Calculated properties

crystal; case; functional; remark; result
α-cristobalite SiO2(101) with 4.9 single silanols per nm²; etch step (*O)3SiBr + HCl(g) → (*O)3SiCl + HBr(g) (HCl replacing Br), 1.63 nm² cell; HSE06-D3(BJ)//r2SCAN+rVV10; not checked against measurements; "adsorption energy E_ads before reaction (negative = exothermic) -0.47 eV; ΔE (separated reactants → separated products) -0.01 eV; reaction energy ΔE_r (free reactants to adsorbed products, desorption excluded) -0.34 eV; energy required to desorb the volatile reaction product 0.33 eV"
H-terminated Si(111) (one H per surface Si atom); etch step (*Si)Ge(OH)3 + HF(g) → *SiH + GeF(OH)3(g) (HF breaking the last Ge-Si back bond), lateral cell size: 1.15 nm²; r2SCAN+rVV10; not checked against measurements; "adsorption energy E_ads before reaction (negative = exothermic) -0.62 eV; ΔE (separated reactants → separated products) -0.03 eV; reaction energy ΔE_r (free reactants to adsorbed products, desorption excluded) -0.30 eV; energy required to desorb the volatile reaction product 0.27 eV"
F-terminated Si0.5Ge0.5(100)-(2×1) surface with one F per dimer atom; "etch step (*Si)SiF3 + F2(g) → *SiF + SiF4(g) (F2 breaking the last Si-Si back bond; once the site has reacted with 2 F2), initial coordination shell of one Si at the site: 3 F at 1.56, 1.59 and 1.60 Å, 1 Si at 2.34 Å, supercell area 1.22 nm²"; HSE06-D3(BJ)//r2SCAN+rVV10; "not checked against measurements; one random arrangement of the alloy"; "E_ads before reaction (negative = bound) -0.06 eV; ΔE_rxn (separated reactants → separated products) -7.54 eV"